First-principles data

- HoCu4Al8 in I4/mmm, tetragonal: r2SCAN PDOS(E_F) of holmium 5d orbitals per eV per atom of Ho 0.56, PDOS(E_F) of copper 3d orbitals per eV per atom of Cu 0.069, PDOS(E_F) of aluminum 3p orbitals per eV per atom of Al 0.18